Calculated properties

1. amorphous In-Zn oxide (In:Zn = 1:5), Zn atom (bonded to 4 O; to 5 O without the defect; 3.11 Å from the defect) at interstitial H (charge +1; as a hydroxyl; nearest metals Zn at 2.4 Å, Zn at 2.4 Å, Zn at 2.6 Å, Zn at 2.6 Å and In at 2.7 Å): r2SCAN meta-GGA (remark: not checked against measurements; a learned potential made the glass; without the cell's charged background, about 0.2 eV higher per unit of positive charge; with the core hole its sign may differ) initial-state ΔBE(Zn 1s) vs. the Zn mean in the defect-free film 0.01 eV, initial-state chemical shift of the Zn 1s XPS binding energy from the same atom's defect-free value 0.03 eV
2. a-GaZnO (Ga:Zn = 1:5), Zn atom (bonded to 5 O; 3.92 Å from the defect) at an O vacancy holding two H (charge 0; as two H on metals; the missing O was bonded to 1 Ga and 3 Zn; nearest metals Ga at 1.6 Å, Zn at 2.1 Å, Zn at 2.2 Å, Zn at 3.0 Å and Zn at 3.5 Å): r2SCAN meta-GGA (remark: not checked against measurements; a learned potential made the glass; includes a lasting rearrangement of the glass; with the core hole its sign may differ) initial-state ΔBE(Zn 1s) vs. the Zn mean in the defect-free film -0.18 eV, initial-state chemical shift of the Zn 1s XPS binding energy from the same atom's defect-free value -0.23 eV
3. In-Ga-Zn oxide (amorphous, 2:1:3 metal atomic ratio), Zn atom (bonded to 5 O; 3.72 Å from the defect) at interstitial H (charge -1; as H on metal; nearest metals Zn at 1.9 Å, In at 1.9 Å, Zn at 2.1 Å, Zn at 2.2 Å and In at 3.4 Å): r2SCAN meta-GGA (remark: not checked against measurements; a learned potential made the glass; usually not the lowest form at this charge; includes a lasting rearrangement of the glass; without the cell's charged background, about 0.2 eV higher per unit of positive charge; with the core hole its sign may differ) initial-state ΔBE(Zn 1s) vs. the Zn mean in the defect-free film -0.01 eV, initial-state chemical shift of the Zn 1s XPS binding energy from the same atom's defect-free value 0.07 eV